compound  case  functional  remark  Δn_s in the atomic sphere relative to the same atom without the defect
low-density amorphous InGaZnO4 (5.24 g/cm³)  In atom (with a share of the trapped electrons; neighbours O at 2.11, 2.15 and 2.18 Å; nearest metal Zn at 2.60 Å; 2.73 Å from the defect) at interstitial H (charge -1; as a hydroxyl; nearest metals Ga at 2.5 Å, Zn at 2.5 Å, In at 2.7 Å, Zn at 3.0 Å and In at 3.1 Å)  r2SCAN  a learned potential made the glass; it may ionize in a larger cell; metals trap two of the electrons, and in HSE06 such forms are almost never as stable as charge +1; includes a lasting rearrangement of the glass  0.21